Computed values

Within PBE, monoclinic Li₆SiMoO₈ in Pm (+3% biaxial strain in the (001) plane, other dimensions held) (remark: doubtful) is found to have a reciprocal of the direction-averaged inverse hole effective mass of 7.779 mₑ.

Within PBEsol, monoclinic GeC₃O₈ in C2 (+3% biaxial strain in the (001) plane) is found to have a reciprocal of the direction-averaged inverse hole effective mass of 2.019 mₑ, an E_strain of 7.140 meV/atom and an average in-plane stress (tensile positive) of 4.678 GPa.

Within PBE, rhombohedral La₄Y₂O₉ in R3 (-0.5% biaxial strain in the (0001) plane) is found to have a reciprocal of the direction-averaged inverse hole effective mass of 2.348 mₑ.

Within PBEsol, beta-silicon nitride (-2.25% biaxial strain in the (10-10) plane, other dimensions held) is found to have a reciprocal of the direction-averaged inverse hole effective mass of 1.019 mₑ, an E_strain of 20.51 meV/atom and an average in-plane stress (tensile positive) of -14.30 GPa.

Cd4AlVO8 in P2/m was studied in RPBE (remark: doubtful), where its reciprocal of the direction-averaged inverse hole effective mass equals 2.087 mₑ.

ilmenite-type zinc metatitanate in R3̄ was studied in PBE, where its reciprocal of the direction-averaged inverse hole effective mass equals 1.469 mₑ.

wurtzite CdS in P63mc (+2.25% shear strain between [11-20] and [0001]) was studied in LDA, where its reciprocal of the direction-averaged inverse hole effective mass equals 0.296 mₑ, its E_strain equals 0.593 meV/atom and its shearing stress (τ) equals 0.354 GPa. In the lab, unstrained CdS (P63mc) shows a hole mass of 0.8 m_e (density-of-states).

Within r²SCAN, cubic BiPb₂TaO₆ in Fm3̄m is found to have a reciprocal of the direction-averaged inverse hole effective mass of 0.345 mₑ.

Within PBEsol, orthorhombic HgBe₃S₂Se₂ in Pmm2 (+2% biaxial strain in the (010) plane, other dimensions held) is found to have a reciprocal of the direction-averaged inverse hole effective mass of 0.645 mₑ, an E_strain of 7.800 meV/atom and an average in-plane stress (tensile positive) of 3.532 GPa.

Within LDA, tetragonal Ba₃ZrHf₂O₉ in P4/mmm (-3% uniaxial strain along [001]) (remark: doubtful) is found to have a reciprocal of the direction-averaged inverse hole effective mass of 1.186 mₑ.

rock-salt silver chloride (at 2 GPa) was studied in PBE, where its reciprocal of the direction-averaged inverse hole effective mass equals 0.665 mₑ.

Within RPBE, trigonal Sn₂ZnCd₃SSe₅ in P3m1 is found to have a reciprocal of the direction-averaged inverse hole effective mass of 1.101 mₑ.

monoclinic CdMn₂ZnTe₄ in Cm was studied in PBE+U, where its reciprocal of the direction-averaged inverse hole effective mass equals 0.212 mₑ and its largest atomic spin magnetic moment equals 4.553 μ_B.

Within PBEsol, Cd2ZnTe3 in Cmc21 (+2% biaxial strain in the (010) plane, other dimensions held) is found to have a reciprocal of the direction-averaged inverse hole effective mass of 0.157 mₑ and an average in-plane stress (tensile positive) of 1.830 GPa.

CdSn3O4 in P4mm (on the lattice of MgSn3O4) was studied in rev-vdW-DF2 (remark: doubtful: the gap is so narrow that the bands may be inverted), where its reciprocal of the direction-averaged inverse hole effective mass equals 0.765 mₑ.

Within PBEsol, CaCl2-type CaBr2 in Pnnm (+2.4% biaxial strain in the (100) plane, other dimensions held) is found to have a reciprocal of the direction-averaged inverse hole effective mass of 1.341 mₑ, an E_strain of 5.129 meV/atom and an average in-plane stress (tensile positive) of 1.133 GPa.

tetragonal barium aluminum tantalate (Ba₂AlTaO₆) in P4/mmm was studied in PBE (remark: doubtful), where its reciprocal of the direction-averaged inverse hole effective mass equals 1.512 mₑ.

rhombohedral YbZnS₂ in R3̄m (at 8 GPa) was studied in LAK (remark: 4f levels left out), where its reciprocal of the direction-averaged inverse hole effective mass equals 0.704 mₑ.

trigonal Zn₂SSe in P3m1 (-4.5% biaxial strain in the (0001) plane) was studied in PBE+D3, where its reciprocal of the direction-averaged inverse hole effective mass equals 0.319 mₑ.

Within r²SCAN, orthorhombic Ga₃AlAs₄ in Amm2 is found to have a reciprocal of the direction-averaged inverse hole effective mass of 0.122 mₑ.

hexagonal Ga₂SeS in P6̄m2 (-1% uniaxial strain along [1-100]) was studied in revPBE+D3(BJ), where its reciprocal of the direction-averaged inverse hole effective mass equals 0.326 mₑ.

tetragonal HfSn₃O₈ in I4̄2m was studied in r²SCAN+rVV10, where its reciprocal of the direction-averaged inverse hole effective mass equals 1.576 mₑ.

trigonal Ga₅InN₆ in P3m1 (+1% biaxial strain in the (0001) plane) was studied in r²SCAN+rVV10, where its reciprocal of the direction-averaged inverse hole effective mass equals 0.595 mₑ, its E_strain equals 2.912 meV/atom and its average in-plane stress (tensile positive) equals 3.839 GPa.

In4Se3S in P3m1 was studied in rev-vdW-DF2 (remark: doubtful: the gap is so narrow that the bands may be inverted), where its reciprocal of the direction-averaged inverse hole effective mass equals 0.095 mₑ.

trigonal Ga₄Te₂SeS in P3m1 was studied in PBE+D3(BJ) (remark: doubtful: the gap is so narrow that the bands may be inverted), where its reciprocal of the direction-averaged inverse hole effective mass equals 0.231 mₑ.

hexagonal NaLiS₂ in P6₃/mmc was studied in WC, where its reciprocal of the direction-averaged inverse hole effective mass equals 0.710 mₑ.

Within PBE, Na2S3 in Cmc21 (remark: doubtful) is found to have a reciprocal of the direction-averaged inverse hole effective mass of 1.527 mₑ.

An isolated sheet of Ga₄SeS₃ (+0.8% uniaxial strain in its plane, at right angles to a shortest lattice vector) was studied in r²SCAN (remark: doubtful), where its reciprocal of the direction-averaged inverse hole effective mass equals 2.578 mₑ.

Within LDA, orthorhombic ScGa₂AlN₄ in Cmm2 is found to have a reciprocal of the direction-averaged inverse hole effective mass of 0.447 mₑ.

rhombohedral InAl₃O₆ in R3 was studied in PBEsol, where its reciprocal of the direction-averaged inverse hole effective mass equals 2.124 mₑ.

TiGeSi2O8 in Immm (+1% biaxial strain in the (100) plane) was studied in LDA, where its reciprocal of the direction-averaged inverse hole effective mass equals 1.551 mₑ.

Within PBEsol, tetragonal Ga₂AlAs₃ in P4̄m2 (+4.5% biaxial strain in the (110) plane) (remark: doubtful: the gap is so narrow that the bands may be inverted) is found to have a reciprocal of the direction-averaged inverse hole effective mass of 0.044 mₑ.